Calculated properties

Ni5O6 (C2/m); r²SCANh; net magnetic moment μ 0.00 Bohr magnetons per atom